First-principles data

r²SCAN on r²SCAN+rVV10 geometries gives a C atom (in a molecule with no bond to the surface; bonded to H and 2 C; one of 5 alike) of intact adsorbed benzaldehyde on OH-terminated amorphous SiO2 (4.1 OH nm⁻²) (0.69 nm⁻² coverage) (remark: one small patch, and a learned potential made the glass; the surface is metastable, as it has a lower form; at best metastable, as a reacted form is lower) a Q_Bader of C (ground state) of 0.02 e, a q_Bader(C) with the core hole (hole charge included) of -1.22 e, a Bader electrons gained by the adsorbate upon core-hole creation (overestimates the charge transfer) of 0.07 and a range (max − min) of C 1s shifts over like atoms in the initial-state approximation of 0.34 eV. r²SCAN on r²SCAN+rVV10 geometries predicts that a C atom (in CH3Zn; bonded to 3 H and Zn) of reacted ZnMe2 (split into CH3Zn (on Ru) and CH3 (on Ru)) on clean (0001) surface of ruthenium (0.99 nm⁻² coverage) (remark: other products may be lower) has a Q_Bader of C (ground state) of -0.37 e. r²SCAN on r²SCAN+rVV10 geometries predicts that a C atom (bonded to 3 H and Al, and to Mo of the surface) of intact adsorbed AlMe2(OiPr) on clean (110) surface of molybdenum (0.89 nm⁻² coverage) (remark: at best metastable, as a reacted form is lower) has a Q_Bader of C (ground state) of -0.73 e, a q_Bader(C) with the core hole (hole charge included) of -1.38 e and a Bader electrons gained by the adsorbate upon core-hole creation (overestimates the charge transfer) of 0.62. r²SCAN on r²SCAN+rVV10 geometries gives a C atom (bonded to H, N and C; one of 2 alike) of intact adsorbed pyridine on pristine p(2×2)-reconstructed Si(100) with buckled dimers (0.85 nm⁻² coverage) a Q_Bader of C (ground state) of 0.39 e. r²SCAN on r²SCAN+rVV10 geometries gives a C atom (bonded to 3 H and Si; one of 3 alike) of intact adsorbed SiMe3Cl on clean α-Al2O3(0001) surface (0.73 nm⁻² coverage) (remark: at best metastable, as a reacted form is lower) a Q_Bader of C (ground state) of -0.85 e, a q_Bader(C) with the core hole (hole charge included) of -1.46 e, a Bader electrons gained by the adsorbate upon core-hole creation (overestimates the charge transfer) of 0.06 and a range (max − min) of C 1s shifts over like atoms in the initial-state approximation of 0.43 eV. r²SCAN on r²SCAN+rVV10 geometries predicts that a C atom (in CH3O2S; bonded to 3 H and S) of reacted MeSO3H (split into CH3O2S (on Co) and OH (on Co)) on bare Co(0001) (coverage 1.19 per nm²) (remark: other products may be lower) has a Q_Bader of C (ground state) of -0.18 e, a q_Bader(C) with the core hole (hole charge included) of -1.14 e and a Bader electrons gained by the adsorbate upon core-hole creation (overestimates the charge transfer) of 0.58. r²SCAN on r²SCAN+rVV10 geometries gives a C atom (in C3H8N; bonded to 3 H and C) of the adsorbed product of the step Hf(NEtMe)4 → Hf(NEtMe)3* + NEtMe* on bare TiN (100) substrate (0.86 nm⁻² coverage) (remark: the product may have lower forms) a Q_Bader of C (ground state) of 0.09 e. r²SCAN on r²SCAN+rVV10 geometries predicts that a C atom (in C2H6N; bonded to 3 H and N; C-N 1.44 Å) of the adsorbed product of the step Hf(NMe2)4 → Hf(NMe2)3* + NMe2* on bare AlN (10-10) substrate (1.08 nm⁻² coverage) (remark: the product may have lower forms) has a Q_Bader of C (ground state) of 0.37 e, a q_Bader(C) with the core hole (hole charge included) of -0.76 e and a Bader electrons gained by the adsorbate upon core-hole creation (overestimates the charge transfer) of 0.16.